Simulation summary

monoclinic Hf$_{4}$ZrTi$_{3}$O$_{4}$ (Cm) by r2SCAN meta-GGA → average DOS within approximately ±0.4 eV of the Fermi level 0.307 states/eV per atom, mixing energy relative to HfTiO and HfZrO in the P2/m structure 12.95 meV atom⁻¹
orthorhombic TaNbPd$_{10}$Ag$_{4}$ (Cmmm) by HSE06 hybrid DFT → theoretical band-gap energy 0.0 eV
cubic BaSrPt (F-43m), Cu at the Pt position (Cu$_{Pt}$), 1 in 8 by r²SCANh → largest single-site spin moment (m$_{max}$) 0.046 μB
NiF$_{3}$, thin (11-20)-oriented layer, about 10 Å thick by HSE03 → IP 10.0 eV